When the dissociation of adsorbed H2O into adsorbed OH and H on Ru(0001) is calculated with harmonic transition-state theory on rev-vdW-DF2 (remark: this method missed its lab check on barriers), the log10 of the forward rate constant in s⁻¹ at 200 °C is 5.6, the log10 of the forward rate constant in s⁻¹ at 300 °C is 6.7, the log10 of the forward rate constant in s⁻¹ at 400 °C is 7.6, the log10 of the site-normalized backward rate constant in s⁻¹ at unit coverages, 300 °C is 2.3 and the log10 of the reactive sticking coefficient at 300 °C is -3.2.
We ran harmonic transition-state theory on RPBE//rev-vdW-DF2 on the reaction MoHO2Br* → MoO2Br* + H* on Mo(110) and found that its log10 of the forward rate constant in s⁻¹ at 200 °C is 9.1, its log10 of the forward rate constant in s⁻¹ at 300 °C is 9.8, its log10 of the forward rate constant in s⁻¹ at 400 °C is 10.3 and its log10 of the site-normalized backward rate constant in s⁻¹ at unit coverages, 300 °C is 7.3.